First-principles data

Crystal & Case & Method & Remark & Reaction energy for separately adsorbed reactants and products [eV] \\
\hline
the reaction HCHO* → HCO* + H* on Ir(111) precovered with 1.9 (Cp) per nm² & 1.61 nm² cell & rev-vdW-DF2 & not checked against measurements; the layer has a lower arrangement that the search missed & -0.58 \\